ordered Hf0.5Ti0.5O2 (P21212) by DFT-r2SCAN => crystal density 7.15 g cm⁻³, formation energy with respect to competing phases 44 meV per atom, E_coh per atom 7.25 eV/atom [expt.: Hf0.5Ti0.5O2 (Pbcn): density = 7.21 g/cm³]